Calculated properties

Q: What does B3LYP-D4/C-PCM give for the first transition state in the aqueous cleavage of the Hf-O bond of Hf(OSiH3)2(OH)-OSiH3 (a cluster model of a silicate of Hf) by F⁻ (3 further explicit waters, etchant at 1 mol/L, a path on which the metal first binds the new group; at this point: Hf-F forms)?
A: The Hf–O distance to the leaving group is 2.040 angstrom, the imag. freq. (abs. value) is 112 cm^-1, the length of the forming Hf–F bond is 2.728 angstrom and the ∠(incoming group···central atom–leaving group) is 136 deg.

Task: estimate the ωB97X-D3(BJ) result for the saddle point for the gas-phase Hf(CH3O)3I + HI → Hf(CH3O)2I2 + CH3OH protonolysis reaction (reaction path with 2S+1 = 1).
Answer: Hf···O separation in the bond undergoing cleavage 1.99 angstrom, order of the breaking hafnium-oxygen bond from Mayer analysis 0.81, H···I separation in the bond undergoing cleavage 1.69 angstrom, order of the breaking hydrogen-iodine bond from Mayer analysis 0.81, length of the forming Hf–I bond 3.36 angstrom and MBO of the forming Hf–I bond 0.19